DFT results

Cd2HgSiO5 [P4/nmm], sodium-for-cadmium substitution | the study of a defect (r2SCAN, against HSE06's band edges, with one trapped carrier's self-interaction removed) | impurity formation energy for a Fermi level at the center of the band gap 0.95 eV
germanium disulfide [I41/acd], gallium-for-germanium substitution | the study of a defect (r2SCAN, against HSE06's band edges, with one trapped carrier's self-interaction removed) | impurity formation energy for a Fermi level at the center of the band gap 0.38 eV
CsSbSe2 [P21/c], tin-for-antimony substitution | the study of a defect (r2SCAN, against HSE06's band edges, with one trapped carrier's self-interaction removed) | impurity formation energy for a Fermi level at the center of the band gap 0.45 eV
Zn2Cu2Ge3I12 [P-1], gallium-for-germanium substitution | the study of a defect (r2SCAN+rVV10, against HSE06's band edges) | impurity formation energy for a Fermi level at the center of the band gap 0.78 eV